At the MACE-MPA-0 (machine-learned potential) level, Al_Cd (site 2 of 3) in Zn3Cd3S4Se2 (P3m1) (site fraction 1/9) shows a substitution energy E_sub of -0.54 eV.
According to PBE, the (11-20) surface of PtTe2 (P-3m1) (8.1 Å film) (remark: doubtful: it includes the strain energy of another functional's geometry) has a surface energy of 0.78 J/m^2.